1. Ti₃Pd₄ [I4/mmm, #139], (101) surface, 9.6 Å film: DFT-r2SCAN average nearest-neighbor distance 2.574 Å, slab thickness d between the centres of the outermost atoms 8.907 Å, minimum atomic pair distance r_min 2.495 Å